First-principles data

| formula | case | theory | remark | result |
|---|---|---|---|---|
| amorphous Ga2O3 (a-Ga2O3) | O atom (neighbours Ga at 1.85 Å (which has 5 O), Ga at 1.87 Å (4 O), Ga at 1.95 Å (5 O); 2.57 Å from the defect) at an O vacancy holding one H (charge -1; as H on metal; the missing O was bonded to 3 Ga; nearest metals Ga at 1.7 Å, Ga at 1.7 Å, Ga at 2.0 Å, Ga at 3.3 Å and Ga at 3.3 Å) | r2SCAN ΔSCF | not checked against measurements; a learned potential made the glass; metals trap two of the electrons; without the cell's charged background, about 0.2 eV higher per unit of positive charge | ΔEB(O 1s) with respect to the pristine-film O average -0.11 eV |
| La2O3 on HfO2 (both amorphous) | O atom (bonded to 3 La at 2.31 to 2.36 Å; 3.9 Å from the defect's centre; 6.3 Å into the amorphous La2O3 from the interface) at an O vacancy (charge +2; 3.5 Å into the amorphous La2O3 from the interface) in a stack | r2SCAN ΔSCF on HSE06 geometries | atoms' shifts narrowly missed their lab check; one small model of the interface; includes a wider rearrangement of the stack | ΔBE(O 1s) vs. the interior mean of defect-free amorphous La2O3 0.07 eV |